DFT results

- ordered CdS0.4Te0.6 (Imm2, no. 44): DFT (r2SCAN) CBM effective mass 0.10 m_e
- Cu2 K1 Na1 S2 (Imm2, no. 44): DFT (r2SCAN) CBM effective mass 0.19 m_e
- C1 Si1 (R3m, no. 160): hybrid DFT (HSE06) CBM effective mass 0.33 m_e [measured: C1 Si1 (α, wurtzite, P63mc): electron mass = 0.6 m_e]
- In6 S2 Se3 Te1 (Cm, no. 8), 2D form, 2-layer slab: HSE06+D3(BJ) CBM effective mass 0.18 m_e
- Ba4 I5 Sb1 (C2/m, no. 12): optPBE-vdW CBM effective mass 0.49 m_e
- S4 Se2 Sn3 (P-1, no. 2), 2D form, 1 monolayer: r2SCAN+D3(BJ) (remark: doubtful) CBM effective mass 0.36 m_e
- HfZr2TiS2O6 (C2): DFT (PBEsol) (remark: doubtful) CBM effective mass 4.53 m_e
- ZnHgSe2 (Cm): r2SCAN+SOC CBM effective mass 0.05 m_e
- Be1 S1 Te1 Zn1 (Cm, no. 8): hybrid DFT (HSE06) CBM effective mass 0.38 m_e
- Se1 Te1 Tl1 Y1 (P-6m2, no. 187): DFT (r2SCAN) (remark: doubtful) CBM effective mass 0.42 m_e
- As1 Co1 O4 (C2/m, no. 12), 2D form, 4-layer slab: DFT-LDA CBM effective mass 0.81 m_e
- As2 Ba1 Se6 Te2 (P-1, no. 2): r2SCAN+SOC CBM effective mass 0.72 m_e
- InGeTe3 (P-31m), sheet, 1 layer: HSE12 CBM effective mass 0.41 m_e
- MgCd3Zn2S6 (P31m): r2SCAN+D4 CBM effective mass 0.20 m_e
- MgV2O5 (Cmcm): r2SCAN+D3(BJ) CBM effective mass 2.70 m_e
- Cs2ThI6 (Fm-3m): hybrid DFT (HSE06) CBM effective mass 0.99 m_e